Calculated properties

Crystal & Symmetry & Case & Method & Remark & Workfunction [eV] \\
\hline
La3Fe2N3P2 & I4/mmm & (100) surface, 5.6 Å film & HISS & doubtful: this k-mesh is coarse for a metal & 2.74 \\